Simulation summary

Calculations on acetic acid adsorbed on hydroxylated α-Al2O3(0001), with 5.1 terminal OH and 5.1 bridging OH per nm² (not dissociated, surface concentration 0.73E14 cm-2) with r²SCAN+rVV10 (remark: a bond of the surface opens) yield a shortest adsorbate–surface O–Al distance of 1.92 angstrom, a r_min(H···O), hydrogen bond O–H···O with adsorbate as H donor of 1.45 angstrom, a largest adsorption-induced change in O-H bond length of 0.099 angstrom, a largest adsorption-induced change in C-O bond length of -0.069 angstrom and a maximum adsorption-induced C–C bond length change of -0.013 angstrom.

Calculations on Al(CH3CH(CH2)CH3)2(hfac) adsorbed on Al/Cu-terminated θ-CuAl2(101) (hfac: hexafluoroacetylacetonate) with rev-vdW-DF2 (remark: the surface itself rearranges) yield a shortest O-Al distance (adsorbate O, surface Al) of 1.86 angstrom, a shortest C-Cu distance (adsorbate C, surface Cu) of 2.09 angstrom, an Al–C bond distance in the adsorbate of 1.98 angstrom, a longest C–C bond in the adsorbed species of 1.55 angstrom, a r_max(Al–O), adsorbate-internal bonds of 1.97 angstrom and a r_max(O–C), adsorbate-internal bonds of 1.47 angstrom.

Calculations on OH_ad on the CoAl(110) facet terminated by both Al and Co and already bearing O adatoms at an areal density of 13.2 nm⁻² (slab area 0.91 × 10⁻¹⁴ cm² per cell) with rev-vdW-DF2 (remark: the surface itself rearranges; the layer rearranges into a higher form than its reference, and a lower one may exist; an adsorbed state may be short-lived; may include a further rebuilding of the surface) yield a shortest O-Al distance (adsorbate O, surface Al) of 1.87 angstrom and an O–H bond distance in the adsorbate of 0.97 angstrom.